Calculated properties

Compound; Symmetry; Method; Remark; ΔE_mix vs. I4/mmm Na₂AgCl₃ and I4/mmm Na₂AgBr₃ [meV per atom]
Na4Ag2Br3Cl3; Amm2; hybrid DFT (HSE06); doubtful: it includes the strain energy of another functional's geometry; 7.067